Calculated properties

1. sinoite (disilicon dinitride oxide), F–vacancy complex (F$_{O}$–V$_{Si}$), charge -2, C1 symmetry, atom: the defect's F, with 1 Si as neighbours: r²SCAN single-atom spring constant k$_{max}$ along the stiffest direction with all other atoms clamped 36.3 eV/Å², intermediate principal value of the onsite force-constant tensor Φ$_{ii}$ (all other atoms clamped) 3.73 eV/Å², on-site force constant along the softest direction (all other atoms fixed) 2.71 eV/Å²
2. CuAu-I ordered In$_{0.5}$Ga$_{0.5}$As, C–H complex (C$_{As}$–H$_{i}$), In and Ga in alternate (001) planes (the real alloy is mostly random), charge 0, Cs symmetry, atom: the defect's H, with 1 C as neighbours: r²SCAN (remark: the structure may be metastable in r2SCAN) single-atom spring constant k$_{max}$ along the stiffest direction with all other atoms clamped 28.0 eV/Å², intermediate principal value of the onsite force-constant tensor Φ$_{ii}$ (all other atoms clamped) 2.28 eV/Å², on-site force constant along the softest direction (all other atoms fixed) 1.84 eV/Å², decrease in harmonic zero-point energy on replacing hydrogen with deuterium 75 meV
3. 4H-silicon carbide, B–B complex (B$_{Si}$–B$_{Si}$), 4H polytype, charge 0, C1 symmetry, atom: the defect's B with the shorter distance to its nearest C, with 4 C as neighbours: r²SCAN single-atom spring constant k$_{max}$ along the stiffest direction with all other atoms clamped 24.2 eV/Å², intermediate principal value of the onsite force-constant tensor Φ$_{ii}$ (all other atoms clamped) 17.5 eV/Å², on-site force constant along the softest direction (all other atoms fixed) 8.00 eV/Å²
4. germanium, C–Sb complex (C$_{Ge}$–Sb$_{Ge}$), at the measured lattice, charge +1, C3v symmetry, atom: the defect's C, with 3 Ge and 1 Sb as neighbours: r²SCAN single-atom spring constant k$_{max}$ along the stiffest direction with all other atoms clamped 11.0 eV/Å², intermediate principal value of the onsite force-constant tensor Φ$_{ii}$ (all other atoms clamped) 11.0 eV/Å², on-site force constant along the softest direction (all other atoms fixed) 10.2 eV/Å²
5. β-gallium oxide, C–Ga complex (C$_{O}$–Ga$_{i}$), charge +3, at a 3-fold site of O, C1 symmetry, atom: the defect's C, with 1 O and 3 Ga as neighbours: r²SCAN single-atom spring constant k$_{max}$ along the stiffest direction with all other atoms clamped 31.2 eV/Å², intermediate principal value of the onsite force-constant tensor Φ$_{ii}$ (all other atoms clamped) 22.1 eV/Å², on-site force constant along the softest direction (all other atoms fixed) 18.7 eV/Å²
6. ordered Hf$_{0.5}$Zr$_{0.5}$O$_2$ (space group Pc, No. 7), N–Ta complex (N$_{O}$–Ta$_{Hf}$), polar orthorhombic phase, Hf and Zr in alternate (001) planes, charge +2, at a 3-fold site of O, C1 symmetry, atom: the defect's N, with 1 O, 1 Ta, 1 Hf and 1 Zr as neighbours: r²SCAN single-atom spring constant k$_{max}$ along the stiffest direction with all other atoms clamped 24.2 eV/Å², intermediate principal value of the onsite force-constant tensor Φ$_{ii}$ (all other atoms clamped) 14.1 eV/Å², on-site force constant along the softest direction (all other atoms fixed) 9.93 eV/Å²
7. cubic boron nitride (space group F$\bar{4}$3m, No. 216), N antisite on the B site (N$_{B}$), charge +1, C3v symmetry, atom: the defect's N, with 3 N as neighbours: r²SCAN single-atom spring constant k$_{max}$ along the stiffest direction with all other atoms clamped 36.2 eV/Å², intermediate principal value of the onsite force-constant tensor Φ$_{ii}$ (all other atoms clamped) 35.1 eV/Å², on-site force constant along the softest direction (all other atoms fixed) 28.4 eV/Å²
8. ferroelectric orthorhombic hafnium oxide, O–O complex (O$_{i}$–O$_{i}$), charge -4, at a 3-fold site of O, C1 symmetry, atom: the defect's O with the longer distance to its nearest Hf, with 3 Hf and 4 O as neighbours: r²SCAN single-atom spring constant k$_{max}$ along the stiffest direction with all other atoms clamped 29.8 eV/Å², intermediate principal value of the onsite force-constant tensor Φ$_{ii}$ (all other atoms clamped) 16.5 eV/Å², on-site force constant along the softest direction (all other atoms fixed) 7.84 eV/Å²
9. gallium arsenide, Cu–O complex (Cu$_{Ga}$–O$_{As}$), charge -1, C3v symmetry, atom: the defect's O, with 3 Ga as neighbours: r²SCAN single-atom spring constant k$_{max}$ along the stiffest direction with all other atoms clamped 8.84 eV/Å², intermediate principal value of the onsite force-constant tensor Φ$_{ii}$ (all other atoms clamped) 8.83 eV/Å², on-site force constant along the softest direction (all other atoms fixed) 3.77 eV/Å²
10. hexagonal lanthanum oxide (space group P$\bar{3}$m1, No. 164), N–Si complex (N$_{O}$–Si$_{La}$), charge 0, at a 4-fold site of O, C1 but nearly Cs symmetry, atom: the defect's N, with 1 Si, 3 La and 3 O as neighbours: r²SCAN single-atom spring constant k$_{max}$ along the stiffest direction with all other atoms clamped 29.4 eV/Å², intermediate principal value of the onsite force-constant tensor Φ$_{ii}$ (all other atoms clamped) 8.18 eV/Å², on-site force constant along the softest direction (all other atoms fixed) 6.88 eV/Å²
11. HfSiO4 (space group I41/amd), Al on Si's site next to Al on Si's site, charge 0, C1 symmetry, atom: the defect's Al, with 4 O as neighbours: r²SCAN single-atom spring constant k$_{max}$ along the stiffest direction with all other atoms clamped 48.4 eV/Å², intermediate principal value of the onsite force-constant tensor Φ$_{ii}$ (all other atoms clamped) 29.6 eV/Å², on-site force constant along the softest direction (all other atoms fixed) 16.8 eV/Å²
12. cubic scandium oxide, N–N complex (N$_{O}$–N$_{O}$), charge +2, C2 symmetry, atom: the other of the defect's two N, with 1 N and 3 Sc as neighbours: r²SCAN single-atom spring constant k$_{max}$ along the stiffest direction with all other atoms clamped 56.4 eV/Å², intermediate principal value of the onsite force-constant tensor Φ$_{ii}$ (all other atoms clamped) 9.90 eV/Å², on-site force constant along the softest direction (all other atoms fixed) 3.75 eV/Å²
13. 2H-molybdenum disulfide (space group P6$_3$/mmc, No. 194), F–O complex (F$_{S}$–O$_{S}$), 2H polytype, at the measured lattice, charge -1, Cs symmetry, atom: the defect's O, with 3 Mo as neighbours: r²SCAN single-atom spring constant k$_{max}$ along the stiffest direction with all other atoms clamped 13.9 eV/Å², intermediate principal value of the onsite force-constant tensor Φ$_{ii}$ (all other atoms clamped) 13.6 eV/Å², on-site force constant along the softest direction (all other atoms fixed) 13.1 eV/Å²
14. gallium nitride, Be–Be complex (Be$_{Ga}$–Be$_{i}$), charge +1, Cs symmetry, atom: the defect's Be with the longer distance to its nearest N, with 4 N, 1 Be and 3 Ga as neighbours: r²SCAN single-atom spring constant k$_{max}$ along the stiffest direction with all other atoms clamped 17.8 eV/Å², intermediate principal value of the onsite force-constant tensor Φ$_{ii}$ (all other atoms clamped) 13.8 eV/Å², on-site force constant along the softest direction (all other atoms fixed) 6.57 eV/Å²
15. zinc oxide, Ag–Li complex (Ag$_{Zn}$–Li$_{i}$), charge +1, Cs symmetry, atom: the defect's Li, with 3 O, 5 Zn and 1 Ag as neighbours: r²SCAN single-atom spring constant k$_{max}$ along the stiffest direction with all other atoms clamped 10.4 eV/Å², intermediate principal value of the onsite force-constant tensor Φ$_{ii}$ (all other atoms clamped) 5.31 eV/Å², on-site force constant along the softest direction (all other atoms fixed) 3.37 eV/Å²
16. gallium phosphide, N–S complex (N$_{P}$–S$_{P}$), charge +1, Cs symmetry, atom: the defect's N, with 4 Ga as neighbours: r²SCAN single-atom spring constant k$_{max}$ along the stiffest direction with all other atoms clamped 12.5 eV/Å², intermediate principal value of the onsite force-constant tensor Φ$_{ii}$ (all other atoms clamped) 11.0 eV/Å², on-site force constant along the softest direction (all other atoms fixed) 10.2 eV/Å²
17. C (space group Fd-3m), O on C's site next to O on C's site, charge -2, C2h symmetry, atom: the other of the defect's two O, with 2 C as neighbours: r²SCAN single-atom spring constant k$_{max}$ along the stiffest direction with all other atoms clamped 55.4 eV/Å², intermediate principal value of the onsite force-constant tensor Φ$_{ii}$ (all other atoms clamped) 36.2 eV/Å², on-site force constant along the softest direction (all other atoms fixed) 11.8 eV/Å²
18. indium phosphide, C–C complex (C$_{P}$–C$_{P}$), charge +2, Cs symmetry, atom: one of the defect's two C, with 1 C and 3 In as neighbours: r²SCAN single-atom spring constant k$_{max}$ along the stiffest direction with all other atoms clamped 77.1 eV/Å², intermediate principal value of the onsite force-constant tensor Φ$_{ii}$ (all other atoms clamped) 2.78 eV/Å², on-site force constant along the softest direction (all other atoms fixed) 1.75 eV/Å²
19. MgO (space group Fm-3m), B on Mg's site next to N on O's site, charge -2, C4v symmetry, atom: the defect's N, with 1 B and 5 Mg as neighbours: r²SCAN single-atom spring constant k$_{max}$ along the stiffest direction with all other atoms clamped 57.3 eV/Å², intermediate principal value of the onsite force-constant tensor Φ$_{ii}$ (all other atoms clamped) 9.97 eV/Å², on-site force constant along the softest direction (all other atoms fixed) 9.95 eV/Å²
20. alpha-tin monoxide, F–H complex (F$_{O}$–H$_{i}$), charge 0, C2 but nearly C2v symmetry, atom: the defect's F, with 2 Sn and 1 H as neighbours: r²SCAN single-atom spring constant k$_{max}$ along the stiffest direction with all other atoms clamped 11.0 eV/Å², intermediate principal value of the onsite force-constant tensor Φ$_{ii}$ (all other atoms clamped) 2.86 eV/Å², on-site force constant along the softest direction (all other atoms fixed) 1.42 eV/Å²
21. bixbyite In2O3 (space group Ia-3), interstitial O next to interstitial O, charge -2, C1 symmetry, atom: the defect's O nearest to In, with 4 In and 6 O as neighbours: r²SCAN single-atom spring constant k$_{max}$ along the stiffest direction with all other atoms clamped 17.8 eV/Å², intermediate principal value of the onsite force-constant tensor Φ$_{ii}$ (all other atoms clamped) 16.8 eV/Å², on-site force constant along the softest direction (all other atoms fixed) 11.7 eV/Å²
22. α-quartz germanium dioxide, Al–P complex (Al$_{Ge}$–P$_{Ge}$), charge 0, C1 symmetry, atom: the defect's Al, with 4 O as neighbours: r²SCAN single-atom spring constant k$_{max}$ along the stiffest direction with all other atoms clamped 33.7 eV/Å², intermediate principal value of the onsite force-constant tensor Φ$_{ii}$ (all other atoms clamped) 29.4 eV/Å², on-site force constant along the softest direction (all other atoms fixed) 21.4 eV/Å²